DFT results

- Pb₂Sn₂S₃Se (space group P4mm): LDA (remark: doubtful: it includes the strain energy of another functional's geometry) formation enthalpy -0.49 eV atom⁻¹
- BaSrLaFeO6 (space group F-43m): WC (remark: not the ground state) formation enthalpy -2.42 eV atom⁻¹